First-principles data

At the HSE level, ZrO2 (polar orthorhombic, No. 29) doped with Sc on 12.5% of cation sites and F on 6.25% of anion sites (stress-free, one quasi-random Zr28Sc4O60F4 cell, single domain, axis 1 the long one and 3 along the polarization as counted from fluorite) (remark: not checked against measurements) shows a piezoelectric constant e33 of -1.13 C m⁻², a piezoelectric constant e31 of -1.84 C m⁻², a piezoelectric constant e32 of -1.62 C m⁻², a piezoelectric constant e15 of -0.37 C m⁻² and a piezoelectric constant e24 of 0.50 C m⁻².

At the r2SCAN on r2SCAN+rVV10 geometries level, an O atom (bonded to Mo, and to Ru of the surface) of intact adsorbed MoOCl4 on Ru(0001), with a quarter layer of O in hcp hollows (2×2) (coverage 0.99 per nm²) (remark: at best metastable, as a reacted form is lower) shows a net Bader charge of the oxygen atom in the ground state of -0.85 e, a final-state partial charge on O from Bader analysis, including the charge of the core hole of -0.63 e and an adsorbate's uptake of Bader electrons in response to core ionisation (overstates the charge transfer) of 0.85.

According to r2SCAN on r2SCAN+rVV10 geometries, a surface O atom (bonded to 2 Zr; 0.2 Å below the surface's top heavy atom; one of 4 alike) of F-terminated monoclinic ZrO2(001) (7.5 bridging F/nm²) has a net Bader charge of the oxygen atom in the ground state of -1.17 e and a final-state partial charge on O from Bader analysis, including the charge of the core hole of -0.72 e.

At the r²SCAN level, an In atom (bonded to 6 O at 2.05 to 2.27 Å) in a-InGaZnO (In:Ga:Zn = 3:2:1) (defect-free, quenched sample 1) (remark: such values missed their lab check, which had only other elements; a learned potential made the glass) shows a ¹¹⁵In quadrupole coupling C_Q (eQV_zz/h) of 205 MHz and an asymmetry parameter of the nuclear quadrupole interaction of 0.47.

According to r2SCAN+rVV10, an O atom (bonded to 3 Mo of the surface) of reacted CO2 (split into O (on Mo) and CO (on Mo)) on clean Mo(110) (coverage 0.89 per nm²) (remark: other products may be lower) has a min. O-Mo bond length (to surface) of 2.03 Å, a longest adsorbate–surface O–Mo bond of 2.04 Å and a z coordinate relative to the highest non-hydrogen atom of the slab without adsorbate of 1.2 Å.

According to r²SCAN, an O atom (bonded to 3 In and 1 Zn; 2.44 Å from the defect) at interstitial H (charge +1; as a hydroxyl; nearest metals Zn at 2.2 Å, In at 2.5 Å, In at 2.6 Å, In at 2.7 Å and In at 2.9 Å) in a-InGaZnO (In:Ga:Zn = 10:1:1) (remark: such values missed their lab check; a learned potential made the glass) has a ¹⁷O QCC (C_Q) of 3.04 MHz and an asymmetry parameter of the nuclear quadrupole interaction of 0.40.

At the r2SCAN+rVV10 level, the band of the Si-H stretch of SiH bonded to three Si (2 modes per cell) at the reacting site before the step H* + H* → H2(g) (at the two atoms of one dimer (Si-H and Si-H)) on otherwise clean Si(001)-2×1 (2.4 nm² cell) shows a ⟨d⟩ of the stretching bonds of 1.491 Å and a k∥ (Cartesian, interatomic, along the bond) of 16.2 eV/Å².

At the ωB97M-V//ωB97X-D3(BJ) level, the GeBr + Br⁺ + 2e⁻ channel in the electron ionization of gas-phase GeBr2 (remark: not checked against measurements) shows a thermodynamic threshold energy at 0 K of 15.05 eV.

According to PBE0-D3(BJ)//ωB97X-D3(BJ), the gas-phase dissociative ionization e⁻ + IrH(CO)3 → IrH(CO)2 + CO⁺ + 2 e⁻ (remark: not checked against measurements) has a thermodynamic threshold energy at 0 K of 16.09 eV.

According to ωB97X-D3(BJ), gaseous VO⁻ (triplet, anion of: vanadium monoxide) has a charge on the V atom from Hirshfeld population analysis (HPA) of -0.51 e, a charge on the O atom from Hirshfeld population analysis (HPA) of -0.49 e, a Hirshfeld spin population on the V atom of 2.12 and a Hirshfeld spin population on the O atom of -0.12.

At the HSE level, N on O's site in amorphous InGaZnO4 (at an O site originally bonded to Ga at 1.89 Å, Zn at 1.95 Å, In at 2.12 Å) (remark: a learned potential made the glass; not checked against measurements, and a related check on crystals missed; a single hole may be bound too weakly; one site in one model; includes a lasting rearrangement of the glass) shows a donor ionization energy (0/+) of 0.94 eV and a (0/+) CTL above the VBM of 1.47 eV.

At the r²SCAN level, an O atom (bonded to 3 Ga; 1.78 Å from the defect) at interstitial H (charge +1; as a hydroxyl; nearest metals Ga at 2.4 Å, Ga at 2.6 Å, Ga at 2.6 Å, Ga at 2.8 Å and Ga at 3.4 Å) in amorphous Ga-Zn-O with Ga:Zn = 5:1 (remark: not checked against measurements; a learned potential made the glass; includes a lasting rearrangement of the glass; without the cell's charged background, about 0.2 eV higher per unit of positive charge; with the core hole its sign may differ) shows an initial-state O 1s core-level binding energy shift relative to the O average in the defect-free film of 0.14 eV and an initial-state contribution to the O 1s binding energy shift, referenced to the same atom with no defect present of 0.61 eV.

At the DD-RSH-CAM level, the point defect I_{Si} in beta-molybdenum disilicide (space group P6222) (remark: an unsure finite-size correction; a charge may not be stable; this method missed its lab check) shows a (2+/3+) CTL above the VBM of 0.16 eV, a (2+/3+) CTL below the CBM of 0.20 eV, a (+/2+) CTL above the VBM of 0.20 eV, a (+/2+) CTL below the CBM of 0.17 eV, a (-/+) CTL above the VBM of 0.29 eV and a (-/+) CTL below the CBM of 0.07 eV.

According to optB88-vdW//rev-vdW-DF2, the reaction SiHCl* → SiH* + Cl* on Si-terminated ZrSi2(021) (axes c < a < b) (remark: the same calculation in rev-vdW-DF2 missed its lab check) has an intrinsic activation energy of the surface step, from the adsorbed reactant of 0.37 eV.

At the HSE06-D3(BJ)//r2SCAN+rVV10 level, the reaction O-H* + O-Hf(C5H5)(NMe2)2* → (O)2Hf(C5H5)(NMe2)* + HNMe2 (later ligand exchange; following O-H* + HfCp(NMe2)3 → O-Hf(C5H5)(NMe2)2* + HNMe2; the grafted Hf is bonded to one O and one OH of the surface) on OH-covered a-HfO2 with 6.7 OH nm⁻² (1.19 nm² cell) (remark: not checked against measurements; one patch of a glass that a learned potential made) shows an energy change of reaction, final state = separated products of -0.52 eV and an energy of reaction to the adsorbed products (desorption not included) of -0.19 eV.

According to HISS, the point defect Mn_{Si} in β-silicon nitride (net spin 3 μB at charge 0 and 4 μB at charge -1) (remark: such values missed their lab check) has a free-to-bound emission linewidth at 0 K (electron capture in charge state 0) of 0.66 eV and an emission linewidth at 0 K for hole capture by the -1 charge state of 0.58 eV.

At the ωB97X-D3(BJ) level, gaseous BMe2(PH3) (name: dimethyl(phosphine)boron) shows a charge on the B atom from Hirshfeld population analysis (HPA) of -0.01 e, a stockholder (Hirshfeld) charge on each methyl ligand of -0.11 e, a phosphine Hirshfeld charge of 0.22 e, a Hirshfeld spin population on the B atom of 0.42, a Hirshfeld spin density on each methyl ligand of 0.08 and a Hirshfeld ρ_spin(PH₃) of 0.42.

According to r2SCAN+rVV10, a loss peak (mostly the O-H stretch of OH bonded to Si) in the infrared difference spectrum (after less before, reacting groups only, field normal to the surface, 20 cm-1 line width) of the step O-H* + SiH3(NiPr2) → O-SiH3* + HNiPr2 on OH-terminated α-cristobalite SiO2(101) with 4.9 single Si-OH groups per nm² (1.6 nm² cell) (remark: such values missed their lab check in r2SCAN+rVV10; the product may have lower forms) has a vibrational frequency in the harmonic approximation of 3773 1/cm.

At the TASK on r2SCAN geometries level, 3C-SiC:Sb (F-43m, 0.926% of C sites, [Sb] = 4.5×10²⁰ cm⁻³) (periodic array of neutral dopants, at the undoped r2SCAN lattice, no spin-orbit coupling) (remark: not checked against measurements) shows a Fermi energy above the conduction band edge for jellium doping of the pure host to the same electron density of 0.325 eV.

At the PBE0-D3(BJ)/SMD//B3LYP-D4 level, the aqueous cleavage of the Si-N bond of Si(NH2)2F-NHSiH3 (a cluster model of silicon nitride) by acid hydrolysis with H3O⁺ (6 further explicit waters, etchant at 1 mol/L, associative path) (remark: this method missed its lab check; probably overstates the barrier, as another protonated group would leave first; ωB97M-V's Si-N barriers are far below those from measured etch rates) shows a ΔG‡ at 25 °C (maximum rise in G from the reactants or any prior minimum) of 29.0 kJ/mol and a decadic logarithm of the Eyring–Polanyi rate per bond in s⁻¹ at 25 °C with etchant at 1 mol dm⁻³ of 7.7.

According to HSE06 on r2SCAN geometries, an In atom (neighbours O at 2.09, 2.13, 2.16, 2.20 and 2.21 Å; nearest metal Zn at 3.14 Å; 2.42 Å from the defect) at an O vacancy (charge +1; the missing O was bonded to 3 In and 2 Zn; nearest metals Zn at 1.8 Å, In at 2.2 Å, In at 2.4 Å, Zn at 2.5 Å and In at 2.7 Å) in amorphous In-Zn-O with In:Zn = 1:2 (remark: a learned potential made the glass; it may ionize in a larger cell; this form is never the stable one in HSE06) has an integrated s spin density within the atom's PAW sphere of 0.004 electrons, a p spin population ρp inside the atom's PAW sphere of 0.001 electrons and a spin-up minus spin-down d occupation in the atom's PAW sphere of 0.002 electrons.

At the r2SCAN+rVV10 level, antipolar orthorhombic (Pbca) HfO2 with Si on 6.25% of the cation sites and uncompensated vacancies on 1.56% of the O sites (stress-free, one quasi-random Hf30Si2O63 cell) shows a Bader charge of Si (average) of 2.55 e, a Bader charge of Hf (average) of 2.73 e and a Bader charge of O (average) of -1.38 e.

At the r²SCAN level, K migration by the interstitial mechanism in zinc-blende SiGe (space group F-43m) (an ordered alloy, path: the lowest for long-range travel, charge +1) (remark: a rival form or path lies close; not checked against measurements) shows an activation volume for migration (positive when the barrier increases with pressure) of 3.5 Å³, a dE_m/dε for in-plane biaxial strain, (001) plane (ε > 0 in tension) of -24 meV/%, a min. dE_m/dε over orientations (uniaxial stress ∥ [110], tensile ε > 0) of -81 meV/% and a maximum strain derivative of the migration barrier over orientations, uniaxial stress along [110] (tensile strain positive) of 58 meV/%.

According to ωB97M-V//PBE0-D3(BJ), the gas-phase reaction Hf(NHMe)4 → HfH(NHMe)3 + HN=CH2 (remark: not checked against measurements) has a ΔH(298 K) of reaction of 200.0 kJ/mol, a reaction Gibbs energy, ΔrG, at T = 298 K and p = 1 bar of 153 kJ/mol, a reaction Gibbs energy, ΔrG, at T = 500 K and p = 1 bar of 120 kJ/mol and a reaction Gibbs energy, ΔrG, at T = 700 K and p = 1 bar of 87 kJ/mol.

According to B2GP-PLYP-D3(BJ)//ωB97X-D3(BJ), RuBr(CO)4 → Ru(CO)4 + Br (gas phase) (remark: not checked against measurements) has a ΔE_diss(0 K) of 2.21 eV.

At the HSE level, Ti3B4 (space group Immm) (remark: not checked against measurements) shows an a-axis ρ₀λ figure of merit in the constant-mean-free-path approximation of 8.79 ×10⁻¹⁶ Ω m², a ρλ along the b axis at constant λ of 20.6 ×10⁻¹⁶ Ω m², a c-axis ρ₀λ figure of merit in the constant-mean-free-path approximation of 24.7 ×10⁻¹⁶ Ω m² and a ρλ averaged over directions at constant λ of 14.8 ×10⁻¹⁶ Ω m².

According to HSE06//r2SCAN+rVV10, initially clean Ge(100)-p(2×2) with buckled dimers after adsorption of 6.3 Br atoms per nm² (1.28 nm² cell) (remark: r2SCAN+rVV10 missed its lab check on level shifts) has a ΔE_vac vs. the unmodified surface (referenced to the potential deep in the slab) of 1.17 eV.

At the CCSD(T)//ωB97X-D3(BJ) level, gaseous RuOCl (name: chlorooxoruthenium) (remark: not checked against measurements; a ground state's spin is unsure; lacks the spin-orbit correction) shows an IE_v of 9.50 eV.

At the r2SCAN ΔSCF on r2SCAN+rVV10 geometries level, bare ZrN(100) (remark: its lab check passed, but had no case like this) shows a bulk N 1s BE (interior line, vs. EF, calibrated to one measured peak) of 397.30 eV.

At the LAK on r2SCAN geometries level, the metal with the most spin at an O vacancy (charge +1) in a-InGaZnO (In:Ga:Zn = 2:1:2) (remark: not checked against measurements; a learned potential made the glass; the isotropic part lacks core polarization; such forms are almost never the stable ones; most sites may ionize in a larger cell) shows an isotropic ⁶⁷Zn hyperfine coupling (highest of 5 sites where that is Zn) of 434 MHz and a scatter (1σ) of the isotropic ⁶⁷Zn hyperfine coupling (over 5 sites where that is Zn) of 85 MHz.

According to PBEsol on r2SCAN geometries, an extra Ga atom in H-free amorphous silicon oxycarbide with 9% C (mean over cells' lowest sites) (remark: not checked against measurements; the glass is a bond-switching model) has a (0/+) CTL above the VBM of 3.19 eV.

According to PBE0-D3(BJ)/SMD//B3LYP-D4, H3PO4-induced Si–O bond scission in Si(CH3)2(OH)–OSi(OH)3 (low-k OSG cluster model) in water (3 further explicit waters, etchant at 1 mol/L, direct path with no adduct) (remark: this method missed its lab check; a structure keeps a stray imaginary mode) has a Gibbs free energy of association of the separated reactants into the reactant complex at 25 °C of -3.8 kJ/mol.